Computed values

HSE06 gives the C self-interstitial neighboring a Ti dopant on a Si site in 4H-SiC [P6<sub>3</sub>mc, No. 186] (4H polytype, charge +1, spin 1/2, on the quasi-cubic site of Si, about Cs symmetry, nucleus: C with 3 Si at 1.84 to 1.86 Å and 1 Ti at 2.02 Å, 2.89 Å from the atom with the most spin) (remark: this charge is never the stable one) an isotropic ¹³C hyperfine coupling constant of 3.86 MHz, an axial component b of the carbon-13 hyperfine tensor (A∥ = a + 2b) of 5.62 MHz, a spin density integrated over the atom's Voronoi cell of 0.049 electrons, an integrated s spin density inside the atomic PAW sphere of 0.001 electrons and an atomic p spin population ρ<sub>p</sub> (PAW sphere) of 0.023 electrons.
harmonic transition-state theory on rev-vdW-DF2 predicts that adsorbed HCOOH splitting into adsorbed HCO and OH on Rh(111) predosed with 1.9 (EtCp) per nm² (lateral cell area: 1.57 nm²) (remark: this method missed its lab check on clean surfaces' barriers; any barrier to entering the layer is left out) has a decadic logarithm of the reactive sticking coefficient at 300 °C in the absence of blocking by the layer of -2.2.